DFT results

compound  symmetry  case  method  remark  result
Ba(OH)I  Pnma  holes  HSE06 + SOC  -  Seebeck coefficient at 900 K (doping 1e+18 per cm³) 771 μV/K; Seebeck coefficient at 900 K (doping 1e+19 per cm³) 573 μV/K; Seebeck coefficient at 900 K (doping 1e+20 per cm³) 377 μV/K; Seebeck coefficient at 900 K (doping 1e+21 per cm³) 193 μV/K
Ba2Bi2O2Se3  C2/m  -  r²SCAN and r²SCAN+rVV10  -  electronic permittivity 8.07; ionic permittivity 31.1; refractive index 2.84; birefringence 1.017; reflectance below the gap 0.230; electronic polarisability 39.7 Å³ per formula unit
silver(I) arsenate  R3c  -  HSE06 + SOC  -  undoped conductivity over relaxation time (900 K) 0.0023 ×10¹⁸ per Ω m s
strontium oxychloride  P6₃mc  -  r²SCAN+rVV10 and r²SCAN  signs depend on the cell's orientation  piezoelectric stress coefficient (e15) 0.08 C/m²; piezoelectric stress coefficient (e31) 0.07 C/m²; piezoelectric stress coefficient (e33) -0.21 C/m²